Calculated properties

Within GGA-PBEsol, MgSc3Pd2 in P4/mmm (remark: without LO-TO splitting) is found to have a maximum zone-center phonon frequency (no LO-TO splitting) of 286 1/cm.
Within OFR2, Zn_Mg⁰ in MgCd2ZnS4 in R3m (32-atom cell, from the pure elements) (remark: doubtful: it includes the strain energy of another functional's geometry) is found to have a formation enthalpy of 1.3 eV.
Sn substituting for Al (site 2 of 3) in Al3P2As in Cmc21 (1 in 36) was studied in DFT-LDA (remark: doubtful: it includes the strain energy of another functional's geometry), where its substitutional energy equals 2.1 eV.
Within HSE, the (11-20) surface of BeCdHgS3 in P3m1 (3.9 Å film) is found to have a computed band gap of 3.3 eV.
Within optB88-vdW, the (11-20) surface of Ta2CN in P-6m2 (7.4 Å film) is found to have an average DOS within approximately ±0.2 eV of the Fermi level of 0.573 states/eV per atom.
N_i⁰ in ordered Zr0.5Ti0.5Te2 in P2/m (48-atom cell) was studied in vdW-DF, where its average DOS within approximately ±0.4 eV of the Fermi level equals 0.386 states/eV per atom.
Within GGA-PBEsol, Ag_Mg in Ba2MgAu3Zn4 in P-4m2 (1 in 4) is found to have a substitutional energy of 0.1 eV.
Within MGGAC, the (11-20) surface of Ag2Al7 in P-31m (7.6 Å film) is found to have a WF of 4.3 eV.
Within MACE-MPA-0 (machine-learned potential), Ir_Co in fluorite-type cobalt disilicide in Fm-3m (1 in 8) is found to have a substitutional energy of 0.2 eV.
Ti_V (site 3 of 3) in Ba2V3O9 in P2_1 (1 in 6) was studied in r²SCAN+D3(BJ), where its computed energy separation between the highest filled and lowest empty states equals 1.260 eV.
Within mBEEF, the (110) surface of ScZrRuCo in P4mm (9.0 Å film) (remark: doubtful: it includes the strain energy of another functional's geometry) is found to have a γ_surf of 2.0 J/m2.
AgAlSiTeSe3 in P1 was studied in GGA-PBEsol, where its average volume per atom equals 25 A^3/atom.
The (010) surface of CaNi2In2 in C2/m (11.9 Å film) was studied in GGA-PBEsol, where its average DOS within approximately ±0.2 eV of the Fermi level equals 0.712 states/eV per atom.
The (110) surface of Cu2SiS3 in Cmc2_1 (5.4 Å film) was studied in HISS, where its electron affinity (EA) equals 4.0 eV.
An atomically thin sheet of ZrPtSSe3 in Pm (3 layers) was studied in optB86b-vdW (remark: doubtful), where its electron affinity (EA) equals 4.9 eV.
Cs4TlBi3 in Pmm2 was studied in r²SCAN+rVV10, where its average DOS within approximately ±0.4 eV of the Fermi level equals 0.372 states/eV per atom.
Si_Al in TiRuRhAl in F-43m (1 in 8) was studied in HSE, where its substitutional energy equals 0.7 eV.
An atomically thin sheet of CaPS3 was studied in r²SCAN-L, where its ionization energy equals 6.9 eV.
An atomically thin sheet of Po2Bi2S in R-3m (1 layer) was studied in SG4, where its directionally averaged hole effective mass (harmonic mean) equals 0.311 mₑ.
Within r²SCAN, V_Ir⁰ (next to 2 Ga and 10 Ir) in Ir2Ga in P2/m (24-atom cell, Ga-rich) is found to have a formation enthalpy of 1.3 eV.
SnZnS2 in Cm was studied in rVV10 (remark: doubtful: it relaxed to a cell whose proportions differ from the given one's by over 8%; without LO-TO splitting), where its maximum zone-center phonon frequency (no LO-TO splitting) equals 290 1/cm.
Within HSE12s, Ti4TaN4 in I4/m is found to have an average DOS within approximately ±0.4 eV of the Fermi level of 0.305 states/eV per atom.
Within r²SCAN-L, the (001) surface of V5Al2 in C2/m (19.9 Å film) (remark: doubtful: it includes the strain energy of another functional's geometry) is found to have a γ_surf of 2.5 J/m2.
Within DFT-LDA, Ta3B2 in P4/mbm is found to have an average DOS within approximately ±0.4 eV of the Fermi level of 0.291 states/eV per atom.
Within DFT-LDA, Cd substituting for Cu in CaCuO2 in P4/mmm (1 in 8) is found to have an average DOS within approximately ±0.4 eV of the Fermi level of 0.166 states/eV per atom.
Cu4CoSi2S7 in C2 was studied in GGA-PBEsol (remark: not the ground state), where its Θ_D (elastic) equals 396.8 K.
The (001) surface of clinopyroxene CaFeGe2O6 (7.8 Å film) was studied in HSE, where its net spin moment equals 0.4 μB per atom.
Na2ZnSnS4 in I-42m was studied in GGA-PBEsol, where its directionally averaged hole effective mass (harmonic mean) equals 1.556 mₑ, its isotropic shear modulus μ (Hill approximation) equals 7.45 GPa, its E_Hill equals 21.06 GPa, its elastic constant C11 equals 46.16 GPa, its elastic constant C12 equals 41.78 GPa and its elastic constant C13 equals 29.64 GPa.
The (311) surface of fluorite-type PtSn2 (3.9 Å film) was studied in r²SCAN-L (remark: doubtful: it includes the strain energy of another functional's geometry), where its γ_surf equals 0.8 J/m2.
Within r²SCAN, an atomically thin sheet of AcPtI is found to have an electron affinity (EA) of 3.9 eV.
Within r²SCAN, the (010) surface of CaRh2B2 in Fddd (9.2 Å film) is found to have an average DOS within approximately ±0.2 eV of the Fermi level of 0.360 states/eV per atom.
Within HSE, Pb_Ru in B2 VRu (1 in 16) (remark: doubtful: the cell isn't fully relaxed) is found to have a substitutional energy of 3.3 eV.